{"formula": "Cu2Ni7", "sg": "P-3m1, trigonal", "xc": "r2SCAN", "bulk modulus B_0 [GPa]": 205}
{"formula": "InSb2S4I", "sg": "C2/m, monoclinic", "xc": "r2SCAN", "bulk modulus B_0 [GPa]": 27}
{"formula": "BaCrN2", "sg": "Cmce", "xc": "r2SCAN", "bulk modulus B_0 [GPa]": 89}
{"formula": "Sc6GeTe5", "sg": "C2/m", "xc": "r2SCAN+rVV10", "bulk modulus B_0 [GPa]": 68}
{"formula": "CoSn", "sg": "P6/mmm", "xc": "r2SCAN", "bulk modulus B_0 [GPa]": 111}
{"formula": "Ta16ZrBa7O48", "sg": "P1, triclinic", "xc": "PBEsol", "bulk modulus B_0 [GPa]": 77}
{"formula": "Ca2PN3", "sg": "Cmce, orthorhombic", "xc": "r2SCAN", "bulk modulus B_0 [GPa]": 130}
{"formula": "MnPtSb", "sg": "F-43m", "xc": "r2SCAN", "bulk modulus B_0 [GPa]": 118}
{"formula": "C14 ZrAl2", "sg": "P63/mmc", "xc": "r2SCAN", "bulk modulus B_0 [GPa]": 122}
{"formula": "Hg2Li6O", "sg": "Fm-3m, cubic", "xc": "r2SCAN", "bulk modulus B_0 [GPa]": 28}
{"formula": "CeB4", "sg": "P4/mbm", "xc": "r2SCAN", "bulk modulus B_0 [GPa]": 180}
{"formula": "Ga4Pt4Ac3", "sg": "Immm, orthorhombic", "xc": "r2SCAN", "bulk modulus B_0 [GPa]": 100}
{"formula": "Ti3HfC2", "sg": "P-3m1, trigonal", "xc": "r2SCAN", "bulk modulus B_0 [GPa]": 142}
{"formula": "V3BaO8", "sg": "P21/m, monoclinic", "xc": "r2SCAN", "bulk modulus B_0 [GPa]": 73}
{"formula": "hexagonal zirconium monophosphide", "sg": "P63/mmc, hexagonal", "xc": "r2SCAN", "bulk modulus B_0 [GPa]": 142}
{"formula": "K3BP2", "sg": "C2/c, monoclinic", "xc": "r2SCAN", "bulk modulus B_0 [GPa]": 20}